Within PBEsol, VRbN2 in Fd-3m (constrained to the CsVN2 lattice) is found to have an electron band mass of 0.20 mₑ. Within LDA, CaSbTe3 in R-3 is found to have an electron band mass of 0.44 mₑ.